First-principles data

crystal, symmetry, system, method, remark, result
gaseous In(NCO), -, name: (isocyanato)indium, G0W0@ωB97X-D3(BJ)//ωB97X-D3(BJ), not checked against measurements, "IE of occupied level 8, numbered from the top with degenerate levels merged 27.5 eV; IE of occupied level 9, numbered from the top with degenerate levels merged 32.7 eV"
wurtzite ZnO with Na on 16.7% of the cation sites and Y on 16.7% of the cation sites, -, "stress-free, one quasi-random Zn32Na8Y8O48 cell", DFT (LDA), not checked against measurements, lattice constant a 3.346 angstrom; cell length c 5.101 angstrom
second reaction intermediate of W-O bond breaking in the wet etching of WO₃ by aqueous HF₂⁻ (cluster model WO₂(OH)-OWO₂OH), -, "6 further explicit waters, etchant at 1 mol/L, a path on which the metal first binds the new group; at this point: with the bond whole and a new group other than water on the metal", B3LYP-D4/C-PCM, -, W–O distance to the leaving group 1.904 angstrom
amorphous In-Zn oxide (In:Zn = 1:2), -, "O atom (bonded to 2 In and 2 Zn; 3.89 Å from the defect) at interstitial H (charge -1; as a hydroxyl; nearest metals Zn at 2.4 Å, Zn at 2.5 Å, Zn at 2.5 Å, Zn at 2.5 Å and In at 3.1 Å)", DFT-r2SCAN, "not checked against measurements; a learned potential made the glass; it may ionize in a larger cell; metals trap two of the electrons, and in HSE06 such forms are almost never as stable as charge +1; includes a lasting rearrangement of the glass; without the cell's charged background, about 0.2 eV higher per unit of positive charge; with the core hole its sign may differ", "ΔEB(O 1s, initial state) with respect to the pristine-film O average 0.06 eV; ΔEB(O 1s, initial state) with respect to the same site in the defect-free cell 0.08 eV"
"threefold-coordinated Si atom bonded to two Si and one O, close to the SiO₂/Si(001) interface", -, "1.2 Å into the Si from interface 1, total charge 0, reaction: Si-H + HCl → Si-Cl + H2", RPBE, one path at one site in one model; not checked against measurements, barrier height for the reverse reaction 2.31 eV
phosphosilicate glass with one P to eight Si (modelled as Si32P4O74), -, "reaction Si-O + H2S → Si-SH + H-O of one molecule with one Si-O bond, at one 1.62 Å bond picked for a low transition state, with the attacked Si bonded to 4 O, and the leaving O to 2 Si at an angle of 132° to the bond", r²SCAN+rVV10, this method missed its lab check on reaction energies; the glass is a bond-switching model, "ΔrE relative to the infinitely separated molecule and glass, negative if exoergic 0.38 eV"
isolated Mn adatom on Al(111) under 3% biaxial compressive strain, -, -, RPBE, not checked against measurements, minimum activation energy for surface diffusion by hopping 0.023 eV
heavily Hf-doped In₂O₃ (Ia-3) with 1.56% substitution on the In sublattice (4.8×10²⁰ cm⁻³), -, "neutral dopant in a periodic supercell, site coordinated by 6 O, undoped r2SCAN lattice parameters, site symmetry 2, without SOC", TASK on r²SCAN geometries, "the same calculation in HSE06 missed its lab check; another form is close in energy, and other methods may prefer it", "computed band gap change of the undoped host at the same electron concentration in a jellium background -0.025 eV; blue shift of the absorption edge of the undoped host at the same electron concentration in jellium 0.746 eV; m*e,opt of the undoped host at matched carrier density with jellium compensation 0.344 m_0; unscreened Drude plasma energy with the dopants replaced by jellium at the same free-electron density 1.38 eV"
α-cristobalite SiO2(101) with 4.9 single silanols per nm², -, "reaction O-SiH3* + OH → O-SiH2(OH)* + H (ligand's substitution by a radical; following O-H* + SiH3(NiPr2) → O-SiH3* + HNiPr2; the grafted Si is bonded to one O of the surface), 1.63 nm² cell", HSE06-D3(BJ)//r²SCAN+rVV10 with a ωB97M-V cluster correction, not checked against measurements, ΔE_rxn (separated reactants → separated products) -2.04 eV; reaction energy from isolated reactants to adsorbed products (before desorption) -2.07 eV; desorption energy E_des of the gaseous product 0.03 eV
orthorhombic Si₂N₂O, Cmc2₁, "vanadium-on-Si substitution, charge +1, atom: O with 1 Si at 1.65 Å and 1 V at 1.73 Å, 1.7 Å from the defect", HSE06 ΔSCF on r²SCAN geometries, such values missed their lab check, O 1s core-electron binding energy shift (ΔCEBE) relative to the pristine lattice 0.39 eV
hydroxylated α-Al₂O₃(0001) slab with a terminal OH density of 5.1 nm⁻² and a bridging OH density of 5.1 nm⁻², -, "etch step *Al + *OH + HCl(g) + H2O(g) → *Al-Cl + H2O(g) + H2O(g) (HCl turning OH into H2O, with H2O as the proton's relay), in-plane cell area of 1.37 nm²", rev-vdW-DF2//r²SCAN+rVV10, not checked against measurements; a higher saddle may lie on the way; the saddle covers only a later part of the step, "kinetic barrier from the starting point of the reaction pathway 0.28 eV; transition state energy ETS referenced to the free reactants -1.66 eV; ΔE_overall (maximum of later-state minus earlier-state energy, incl. desorption) 1.73 eV"
clean Ta(110), -, "ordered monolayer of the phosphonic acid C12H27O3P (R-PO(OH)2 → RPO3H* + ½ H2, R = dodecyl)", optB88-vdW on rev-vdW-DF2 geometries, this kind of calculation missed its lab check, "packing density with the lowest energy per molecule among 3.72, 4.35 and 5.21 3.72 molecules/nm²"
Cu, Fm-3m, "ordered alloy with Be on 1 of 16 Cu sites, neutral Cu15Be cell of symmetry Im-3m, in tension along [110], other stresses relaxed", DFT-r2SCAN, -, Cu-Be bond length (most elongated bond of this type) under a tensile strain of 10% 2.830 angstrom
Ni3Si, Pm-3m, "I trapped at a vacancy of Si, I next to 12 Ni", DFT-r2SCAN, "rough, from a coarse k-mesh", defect relaxation volume 10.9 Å3
the reaction Co(PF3)* → Co* + PF3* on Co/Si-terminated CoSi2(110), -, -, rev-vdW-DF2, this method puts whole depositions too far uphill, ΔE_rxn (species adsorbed separately) -0.19 eV
amorphous In-Ga-Zn-O (In:Ga:Zn = 3:2:1), -, "O atom (neighbours Ga at 1.83 Å (which has 4 O), Zn at 2.00 Å (5 O), In at 2.38 Å (6 O), In at 2.38 Å (5 O); 2.33 Å from the defect) at an O vacancy (charge +2; the missing O was bonded to 1 In, 1 Ga and 2 Zn; nearest metals Ga at 2.3 Å, Zn at 2.3 Å, Zn at 2.5 Å, In at 2.6 Å and Zn at 3.1 Å)", LAK on r²SCAN geometries, "such values missed their lab check; a learned potential made the glass; the sign means little, as η is near 1", C_Q (e²qQ/h) of ¹⁷O 3.20 MHz; asymmetry parameter of the nuclear quadrupole interaction 0.91
"SiH₄* → SiH₃* + H* on Cl-precovered, Si-terminated Mo₃Si(110) (8.9 Cl/nm²)", -, A = 1.35 nm², r²SCAN+rVV10//rev-vdW-DF2, "not checked against measurements; the layer rearranges into a higher form than its reference, and a lower one may exist", ΔE_rxn (species adsorbed separately) 0.47 eV
oxygen vacancy near the interface between a HfO₂/SiO₂ stack and Si₀.₅Ge₀.₅(001) strained to the silicon lattice, -, "0.3 Å into the Si0.5Ge0.5 from interface 1, the upper (001) face of Si0.5Ge0.5 against SiO2, total charge 0, reaction: Si-Si + H2O → Si-OH + H-Si", DFT-r2SCAN, one path at one site in one model; only H's modes are counted; not checked against measurements, "ΔE_ZPE‡ (forward, H) -0.171 eV; zero-point vibrational energy (ZPVE) correction to the forward barrier height, deuterium case -0.121 eV; zero-point correction to the reverse barrier with hydrogen -0.064 eV; ZPE correction to the reverse activation energy (D) -0.045 eV; zero-point energy correction to the reaction energy, with hydrogen -0.107 eV; change in reaction energy due to zero-point energy, deuterated -0.076 eV"
bixbyite In₂O₃, Ia3̄, "complex of a Ga-on-In substitution and a N-on-O substitution (Ga_In–N_O), charge +3, spin 1, on the In site with 6 O at a mean 2.19 Å, about C1 symmetry, nucleus: In with 6 O at 2.09 to 2.44 Å, 3.3 Å from the atom with the most spin", r²SCAN on HSE06 geometries, the ground state is unsure; the isotropic part lacks core polarization, ¹¹⁵In isotropic hyperfine constant 18.6 MHz; ¹¹⁵In anisotropic HF coupling A_aniso (A∥ = A_iso + 2A_aniso) 3.19 MHz
Aurivillius-phase SrBi₂Ta₂O₉, Cmc2₁, B-on-Sr substitution (B_Sr), DFT-HSE06, this method missed its lab check, most positive stable charge state 1 e; lowest stable charge state q 0.00 e
the reaction N2H4* → 2 NH2* on Rh(111) precovered with 11.9 F per nm², -, 1.01 nm² cell, harmonic transition-state theory on RPBE//rev-vdW-DF2, -, "200 °C forward rate constant, log10(k/s⁻¹) -9.9; 300 °C forward rate constant, log10(k/s⁻¹) -5.8; 400 °C forward rate constant, log10(k/s⁻¹) -2.9"
interfacial O-vacancy–NH complex at the orthorhombic Hf₀.₅Zr₀.₅O₂(100)/amorphous Al₂O₃ interface, -, distance from interface 1 into the amorphous Al₂O₃: 0.0 Å, DFT-r2SCAN, one site in one model; a lower structure may be missing; not checked against measurements, "passivation reaction energy (negative if exothermic) exchanging atoms with N2 molecules and H2 molecules (Fermi level at mid-gap of orthorhombic Hf0.5Zr0.5O2) -0.56 eV; passivation reaction energy (negative if exothermic) from NH3, releasing H2 (Fermi level at mid-gap of orthorhombic Hf0.5Zr0.5O2) 0.43 eV"
HfZrO4, Pc, "W on Hf's site next to interstitial H, net spin 1 μB at charge -2 and 0 μB at charge -3, in a metastable form at charge -2", HISS, such values missed their lab check, "Franck–Condon energy EFC in final charge state -2, from the ground-state geometry of initial charge state -3 1.06 eV; electron–phonon coupling strength (Huang–Rhys factor) in charge state -2, from the geometry of charge state -3 33; energy of the effective phonon mode at charge -2, 1D configuration coordinate for the -2/-3 transition 26 meV; Franck–Condon energy EFC in final charge state -3, from the ground-state geometry of initial charge state -2 1.02 eV; electron–phonon coupling strength (Huang–Rhys factor) in charge state -3, from the geometry of charge state -2 30; energy of the effective phonon mode at charge -3, 1D configuration coordinate for the -2/-3 transition 28 meV"
clean W(110), -, "band of the umbrella of CH3 bonded to C (one mode per cell) at the reacting site after the step EtSH → SEt* + H* (EtSH dissociates at a bond to H), simulation cell of 1.1 nm²", rev-vdW-DF2, such values missed their lab check in r2SCAN+rVV10; the product may have lower forms, vibrational frequency in the harmonic approximation 1355 cm⁻¹
gas-phase protolysis TiCp(OH)2Cl + H2O → TiCp(OH)3 + HCl, -, -, transition-state theory with Eckart tunneling on ωB97M-V//ωB97X-D3(BJ), this method missed its lab check on rates, log₁₀[k∞(100 °C)/(cm³ molec⁻¹ s⁻¹)] -18.4; log₁₀[k∞(200 °C)/(cm³ molec⁻¹ s⁻¹)] -17.7; log₁₀[k∞(300 °C)/(cm³ molec⁻¹ s⁻¹)] -17.1; log₁₀[k∞(400 °C)/(cm³ molec⁻¹ s⁻¹)] -16.7
adsorbate-free Ge(100) with buckled Ge-Ge dimers in a p(2×2) arrangement, -, "surface Ge atom (bonded to 4 Ge, and to Al of the adsorbate; 1.8 Å below the adsorbate-free surface's top heavy atom) beside the adsorbed product of the step AlMe2(OiPr) → AlMe(OiPr)* + Me*, 0.78 nm⁻² coverage", r²SCAN ΔSCF on r²SCAN+rVV10 geometries, "its lab check passed, but had no case like this; a 3p hole stands in for the 3d one; the product may have lower forms", "EB(Ge 3d5/2) (adsorbate-free surface E_vac = 0, calibrated to one experimental line) 33.73 eV; XPS chemical shift of Ge 3d5/2 from the substrate component -0.07 eV; ΔBE_initial(Ge 3d5/2) vs. substrate peak -0.08 eV; final-state term of ΔEB(Ge 3d5/2) relative to the substrate peak 0.01 eV"
the aqueous cleavage of the Si-N bond of Si(OH)2F-NHSiH3 (a cluster model of silicon nitride) by two HF, -, "3 further explicit waters, etchant at 1 mol/L, its parts already together, associative path", DLPNO-CCSD(T)/CBS//B3LYP-D4 plus ωB97M-V/SMD solvation, this method missed its lab check, "Gibbs energy change ΔG for forming the prereaction complex from the separated reactants at 25 °C 22.7 kJ mol⁻¹; ΔG‡(TS1) vs. separated reactants (Si–F formation, 25 °C) 45.6 kJ mol⁻¹; free energy ΔG of the reaction intermediate referenced to infinitely separated reactants (adduct, 25 °C) -12.8 kJ mol⁻¹; G(TS2) − G(separated reactants) for the Si–N bond-breaking step at 25 °C -3.6 kJ mol⁻¹; free energy of the product complex with respect to the isolated reactants at 25 °C -66.2 kJ mol⁻¹"
the gas-phase dissociative electron attachment e⁻ + Se(NEt2)(OH) → Se(NEt2) + OH⁻, -, -, PBE0-D3(BJ)//ωB97X-D3(BJ), not checked against measurements, thermochemical threshold at 0 K 0.89 eV
zinc-blende CdTe, F-43m, "Ta on Cd's site, net spin 0 μB at charge +3 and 1 μB at charge +2", DFT-HSE06, -, total mass-weighted distortion ΔQ (+3/+2) 3.67 amu^½ Å; maximum displacement of any atom between the q = +3 and q = +2 geometries 0.09 angstrom
otherwise H-terminated GaN(0001)-(2×2) with N adatoms, -, "reaction OH* + H* → H2O(g) (recombinative desorption) at an adatom and the nearest rest atom (N-H and Ga-OH), surface supercell of 1.05 nm²", transition-state theory on ωB97M-V//r²SCAN+rVV10, r2SCAN+rVV10 missed its lab check on barriers; the products lie above the transition state; the saddle may be that of another motion, log10(k/s⁻¹) at 700 °C -1.2; log10(k/s⁻¹) at 900 °C 1.2; log10(k/s⁻¹) at 1100 °C 3.0
amorphous In-Ga-Zn-O (In:Ga:Zn = 1:2:1), -, "O atom (bonded to 1 In, 2 Ga and 1 Zn; to 2 Ga and 1 Zn without the defect; 2.49 Å from the defect) at interstitial H (charge -1; as H on metal; nearest metals In at 1.7 Å, Ga at 1.8 Å, Ga at 2.5 Å, Zn at 3.1 Å and Ga at 3.4 Å)", DFT-r2SCAN, "not checked against measurements; a learned potential made the glass; usually not the lowest form at this charge; includes a lasting rearrangement of the glass; without the cell's charged background, about 0.2 eV higher per unit of positive charge; with the core hole its sign may differ", "ΔEB(O 1s, initial state) with respect to the pristine-film O average 0.29 eV; ΔEB(O 1s, initial state) with respect to the same site in the defect-free cell -0.15 eV"
β-phase Si₃N₄ (0001) surface functionalized with NH₂ at 6.0 groups/nm² and NH at 6.0 groups/nm², -, "etch step (*N)SiF3 + SF4(g) → *N(SF3) + SiF4(g) (SF4 breaking the last Si-N back bond; once the site has reacted with 2 HF; the site also has a dative bond), in-plane cell area of 1.50 nm²", r²SCAN+rVV10, not checked against measurements; a better way to the gas may need less; other bonds change too; the reference surface relaxed to a lower form, desorption energy of the gas-phase product 0.35 eV